DFT results

As measured, VB2 (P6/mmm) has a work function of 4.03 eV (298 K).
Q: What does r²SCAN give for the (11-22) face of AlB2-type vanadium diboride (space group #191)?
A: The work function is 4.69 eV.

Q: What does r²SCAN give for the (100) face of Al2Pd2Sr (space group #139)?
A: The work function is 3.67 eV.

Task: estimate the r²SCAN result for the (100) face of CaPdSi3 (space group #107).
Answer: work function 3.98 eV

Q: What does r²SCAN give for the (010) face of GeH2K2 (space group #2)?
A: The work function is 2.65 eV.

Task: estimate the r²SCAN result for the (10-10) face of GeN2Ti3 (space group #194).
Answer: work function 3.30 eV

Q: What does r²SCAN give for the (001) surface of Hg2Cd (space group Pnnm)?
A: The work function is 4.11 eV.

Q: What does r²SCAN give for the (10-11) face of MgN2Ta (space group #194)?
A: The work function is 3.17 eV.

Task: estimate the r²SCAN result for the (210) face of Ba2IrO6Sc (space group #225).
Answer: work function 3.39 eV

Q: What does GGA-PBEsol give for the (211) face of Ga2HfZn (space group #123)?
A: The work function is 4.12 eV.

Task: estimate the GGA-PBEsol result for the (105) surface of Ta5VRe4 (space group P4/mmm).
Answer: work function 4.82 eV

Q: What does r²SCAN give for the (011) face of CoNi (space group #51)?
A: The work function is 4.77 eV.

Task: estimate the r²SCAN result for the (110) surface of MoRe2B6 (space group Cmcm).
Answer: work function 4.55 eV

Q: What does r²SCAN give for the (11-20) face of AlGa2Pt2 (space group #164)?
A: The work function is 4.86 eV.

Task: estimate the GGA-PBEsol result for the (310) face of GaMg3N (space group #221).
Answer: work function 3.58 eV

Task: estimate the r²SCAN result for the (111) face of BiNb7 (space group #200).
Answer: work function 3.58 eV

Task: estimate the r2SCAN+rVV10 result for the (112) face of AsOsTa (space group #62).
Answer: work function 4.67 eV

Task: estimate the r²SCAN result for the (10-17) face of Mo3V2 (space group #166).
Answer: work function 3.68 eV

Task: estimate the r²SCAN result for the (110) face of dirhodium phosphide (space group #225).
Answer: work function 4.80 eV

Task: estimate the r²SCAN result for the (0001) surface of Li5B4 (space group P-3m1).
Answer: work function 2.28 eV

Task: estimate the r²SCAN result for the (001) face of GeLi (space group #141).
Answer: work function 3.20 eV

Q: What does r2SCAN+rVV10 give for the (10-13) face of AuBi2 (space group #164)?
A: The work function is 4.07 eV.

Q: What does r2SCAN+rVV10 give for the (01-11) face of SbSn3Te2 (space group #164)?
A: The work function is 4.54 eV.

Task: estimate the r²SCAN result for the (10-1) face of tantalum diantimonide (space group #12).
Answer: work function 4.86 eV

Task: estimate the r2SCAN+rVV10 result for the (110) face of half-Heusler GeIrTa.
Answer: work function 4.54 eV

Task: estimate the r²SCAN result for the (112) face of AlMnSi (space group #129).
Answer: work function 4.58 eV

Q: What does r2SCAN+rVV10 give for the (10-17) face of Bi2SbTe (space group #166)?
A: The work function is 4.18 eV.

Task: estimate the r²SCAN result for the (101) surface of tetragonal PdO (space group P42/mmc).
Answer: work function 5.22 eV

Q: What does GGA-PBEsol give for the (201) face of HfNb2Sn (space group #131)?
A: The work function is 4.02 eV.

Task: estimate the r2SCAN+rVV10 result for the (041) face of B4WY (space group #55).
Answer: work function 4.14 eV

Q: What does r²SCAN give for the (31-1) face of Ni5Si3 (space group #15) (treated as non-magnetic)?
A: The work function is 4.88 eV.

Task: estimate the r²SCAN result for the (110) face of Cu2In3Pt3 (space group #63).
Answer: work function 4.59 eV

Task: estimate the r²SCAN result for the (10-14) surface of WB2 (space group R-3m).
Answer: work function 4.93 eV